1. Si (Fd-3m) with Te on 3.12% of the Si sites (1.5×10²¹ cm⁻³), periodic array of neutral dopants, at the undoped r2SCAN lattice, no spin-orbit coupling: LAK on r²SCAN geometries (remark: the same calculation in HSE06 missed its lab check; the mass is rough, as the band is strongly mixed) electron conductivity effective mass 0.406 m₀, ħω_p 3.24 eV
2. bulk SiGe (F-43m) in which 3.7% of the silicon sites are occupied by bismuth (impurity density 8.7×10²⁰ cm⁻³), ordered alloy, periodic array of neutral dopants, at the undoped r2SCAN lattice, no spin-orbit coupling: HSE06 on r²SCAN geometries (remark: this method missed its lab check) electron conductivity effective mass 0.375 m₀, ħω_p 1.79 eV
3. phosphorus-doped SnO2 (space group P42/mnm) with 6.25% of the tin substituted (1.7×10²¹ dopant atoms/cm³), periodic array of neutral dopants, at the undoped r2SCAN lattice, no spin-orbit coupling: HSE06 on r²SCAN geometries (remark: this method missed its lab check) electron conductivity effective mass 0.419 m₀, ħω_p 2.38 eV
4. 4H-SiC (P63mc) doped with 7.6×10²⁰ cm⁻³ Sb (1.56% of the C sublattice), periodic array of neutral dopants, site beside 4 Si (hexagonal), at the undoped r2SCAN lattice, site symmetry 3m, no spin-orbit coupling: r²SCAN (remark: the same calculation in HSE06 missed its lab check; another form is close in energy, and other methods may prefer it) electron conductivity effective mass 0.427 m₀, ħω_p 1.56 eV
5. 4H-SiC (P63mc) with Sb on 2.08% of the C sites (1.0×10²¹ cm⁻³), periodic array of neutral dopants, site beside 4 Si (hexagonal), at the undoped r2SCAN lattice, site symmetry 3m, no spin-orbit coupling: r²SCAN (remark: the same calculation in HSE06 missed its lab check; another form is close in energy, and other methods may prefer it) electron conductivity effective mass 0.435 m₀, ħω_p 1.79 eV
6. 4H-SiC (P63mc) doped with 7.6×10²⁰ cm⁻³ As (1.56% of the C sublattice), periodic array of neutral dopants, site beside 4 Si (hexagonal), at the undoped r2SCAN lattice, site symmetry 3m, no spin-orbit coupling: TASK on r²SCAN geometries (remark: the same calculation in HSE06 missed its lab check; another form is close in energy, and other methods may prefer it) electron conductivity effective mass 0.400 m₀, ħω_p 1.61 eV
7. InGaZnO4 (R3m) with Hf on 25% of the Ga sites (3.1×10²¹ cm⁻³), crystal with Ga and Zn in separate layers, periodic array of neutral dopants, at the undoped r2SCAN lattice, no spin-orbit coupling: HSE06 on r²SCAN geometries (remark: this method missed its lab check) electron conductivity effective mass 0.598 m₀, ħω_p 2.66 eV
8. 4H polytype of SiC (P6₃mc) with antimony substituted for 2.78% of its carbon atoms (1.3×10²¹ dopants per cm³), periodic array of neutral dopants, site beside 4 Si (hexagonal), at the undoped r2SCAN lattice, site symmetry 3m, no spin-orbit coupling: HSE06 on r²SCAN geometries (remark: this method missed its lab check; another form is close in energy, and other methods may prefer it) electron conductivity effective mass 0.436 m₀, ħω_p 2.06 eV
9. bulk InAs (F-43m) in which 3.12% of the indium sites are occupied by silicon (impurity density 5.6×10²⁰ cm⁻³), periodic array of neutral dopants, at the undoped r2SCAN+rVV10 lattice, no spin-orbit coupling: HSE06 on r²SCAN geometries (remark: this method missed its lab check; the sampled k-points may miss some valleys) electron conductivity effective mass 0.236 m₀, ħω_p 1.80 eV
10. antimony-doped In2O3 (Ia-3) containing 9.5×10²⁰ cm⁻³ of substitutional Sb_In (3.12% of that sublattice), periodic array of neutral dopants, site beside 6 O, at the undoped r2SCAN lattice, site symmetry -3, no spin-orbit coupling: r²SCAN (remark: the same calculation in HSE06 missed its lab check; another form is close in energy, and other methods may prefer it) electron conductivity effective mass 0.468 m₀, ħω_p 2.37 eV
11. β-Ga2O3 (C2/m) with Ge on 8.33% of the Ga sites (3.2×10²¹ cm⁻³), periodic array of neutral dopants, site beside 4 O, at the undoped r2SCAN lattice, site symmetry m, no spin-orbit coupling: r²SCAN (remark: the same calculation in HSE06 missed its lab check; another form is close in energy, and other methods may prefer it) electron conductivity effective mass 0.571 m₀, ħω_p 2.77 eV
12. InGaZnO4 (R3m) with La on 25% of the Zn sites (3.1×10²¹ cm⁻³), crystal with Ga and Zn in separate layers, periodic array of neutral dopants, at the undoped r2SCAN lattice, no spin-orbit coupling: TASK on r²SCAN geometries (remark: the same calculation in HSE06 missed its lab check) electron conductivity effective mass 0.668 m₀, ħω_p 2.52 eV
13. bulk InAs (F-43m) in which 3.12% of the indium sites are occupied by tin (impurity density 5.6×10²⁰ cm⁻³), periodic array of neutral dopants, at the undoped r2SCAN+rVV10 lattice, no spin-orbit coupling: r²SCAN (remark: the same calculation in HSE06 missed its lab check; the sampled k-points may miss some valleys) electron conductivity effective mass 0.248 m₀, ħω_p 1.76 eV
14. bulk SiGe (F-43m) in which 3.12% of the silicon sites are occupied by bismuth (impurity density 7.3×10²⁰ cm⁻³), ordered alloy, periodic array of neutral dopants, at the undoped r2SCAN lattice, no spin-orbit coupling: LAK on r²SCAN geometries (remark: the same calculation in HSE06 missed its lab check; the band is ill-defined at some k-points; the mass is rough, as the band is strongly mixed) electron conductivity effective mass 0.404 m₀, ħω_p 1.58 eV
15. hydrogen-doped SnO2 (space group P42/mnm) with 2.08% of the oxygen substituted (1.1×10²¹ dopant atoms/cm³), periodic array of neutral dopants, at the undoped r2SCAN lattice, no spin-orbit coupling: TASK on r²SCAN geometries (remark: the same calculation in HSE06 missed its lab check; the mass is rough, as the band is strongly mixed) electron conductivity effective mass 0.607 m₀, ħω_p 1.62 eV
16. SiC (polytype 3C, space group F-43m, dopant Sb, C-site dopant occupancy 3.7%, concentration 1.8×10²¹ cm⁻³), periodic array of neutral dopants, at the undoped r2SCAN lattice, no spin-orbit coupling: HSE06 on r²SCAN geometries (remark: this method missed its lab check) electron conductivity effective mass 0.365 m₀, ħω_p 2.60 eV